Simulation summary

- amorphous Ga2O3, Ga atom (bonded to 5 O; 2.77 Å from the defect) at an O vacancy (charge +2; the missing O was bonded to 3 Ga; nearest metals Ga at 1.8 Å, Ga at 2.1 Å, Ga at 2.4 Å, Ga at 2.8 Å and Ga at 3.3 Å): HSE06 on r²SCAN geometries (remark: such values missed their lab check; a learned potential made the glass; the structure isn't a minimum in HSE06; includes a lasting rearrangement of the glass) C_Q(⁷¹Ga) 19.2 MHz
- amorphous In-Ga-Zn oxide (In:Ga:Zn = 1:4:1), Ga atom (bonded to 5 O and 1 H; to 5 O without the defect; 1.65 Å from the defect) at interstitial H (charge -1; as H on metal; nearest metals Ga at 1.6 Å, Ga at 1.6 Å, Ga at 2.5 Å, Ga at 3.1 Å and Ga at 3.3 Å): HSE06 on r²SCAN geometries (remark: such values missed their lab check; a learned potential made the glass; usually not the lowest form at this charge; includes a lasting rearrangement of the glass) C_Q(⁷¹Ga) 12.2 MHz
- amorphous Ga-Zn-O with Ga:Zn = 5:1, Ga atom (bonded to 4 O; 3.97 Å from the defect) at interstitial H (charge -1; as a hydroxyl; nearest metals Ga at 2.5 Å, Zn at 2.6 Å, Ga at 2.7 Å, Zn at 2.8 Å and Ga at 3.0 Å): HSE06 on r²SCAN geometries (remark: such values missed their lab check; a learned potential made the glass; metals trap two of the electrons) C_Q(⁷¹Ga) 29.5 MHz
- amorphous In-Ga-O with In:Ga = 1:5, Ga atom (bonded to 4 O; 2.39 Å from the defect) at an O vacancy with one H 4.1 Å away (charge +1; as H on metal; the missing O was bonded to 3 Ga; the metals nearest to the vacant site are Ga at 2.2 Å, Ga at 2.6 Å, Ga at 2.9 Å, Ga at 3.1 Å and Ga at 3.1 Å): LAK on r²SCAN geometries (remark: such values missed their lab check; a learned potential made the glass; the sign means little, as η is near 1) C_Q(⁷¹Ga) -15.8 MHz
- amorphous In-Ga-O with In:Ga = 1:2, Ga atom (bonded to 4 O; 3.23 Å from the defect) at interstitial H (charge +1; as a hydroxyl; nearest metals Ga at 2.4 Å, Ga at 2.5 Å, In at 3.0 Å, Ga at 3.2 Å and Ga at 3.3 Å): DFT (r2SCAN) (remark: such values missed their lab check; a learned potential made the glass; includes a lasting rearrangement of the glass) C_Q(⁷¹Ga) 17.1 MHz, electric-field-gradient (EFG) asymmetry η 0.59
- amorphous In-Ga-Zn-O (In:Ga:Zn = 2:3:1), Ga atom (bonded to 4 O; 3.17 Å from the defect) at an O vacancy (charge +2; the missing O was bonded to 1 In and 2 Ga; nearest metals Ga at 2.3 Å, Ga at 2.4 Å, In at 2.6 Å, Zn at 2.8 Å and Ga at 3.1 Å): LAK on r²SCAN geometries (remark: such values missed their lab check; a learned potential made the glass; includes a lasting rearrangement of the glass) C_Q(⁷¹Ga) 19.2 MHz
- amorphous Ga-Zn oxide (Ga:Zn = 1:1), Ga atom (bonded to 4 O at 1.83 to 1.89 Å), defect-free, quenched sample 5: HSE06 on r²SCAN geometries (remark: such values missed their lab check; a learned potential made the glass) C_Q(⁷¹Ga) 23.9 MHz
- amorphous Ga-Zn-O with Ga:Zn = 2:1, Ga atom (bonded to 4 O; 2.54 Å from the defect) at an O vacancy (charge +2; the missing O was bonded to 2 Ga and 1 Zn; nearest metals Ga at 2.1 Å, Zn at 2.1 Å, Ga at 2.5 Å, Zn at 2.8 Å and Ga at 3.1 Å): HSE06 on r²SCAN geometries (remark: such values missed their lab check; a learned potential made the glass; includes a lasting rearrangement of the glass) C_Q(⁷¹Ga) 23.3 MHz